Computed values

Within MACE-MPA-0 (machine-learned potential), Sc4RhIn [P4/mmm] is found to have an average volume per atom of 21.7 Å³/atom.